CaH2 (Fm-3m), (001)-plane biaxial strain: +1% by LAK => computed band gap 0.87 eV